formula; symmetry; functional; remark; highest optical phonon frequency at Γ [cm⁻¹]; experimental value
carbon; Cmcm, orthorhombic; GGA-PBE; without LO-TO splitting; 1322; C (diamond, Fd-3m): highest zone-centre phonon 1332 cm⁻¹ (single crystal, Raman)